Rb4IrS4 (C2/m) by HISS (remark: not the ground state; doubtful) → calculated band gap 1.2 eV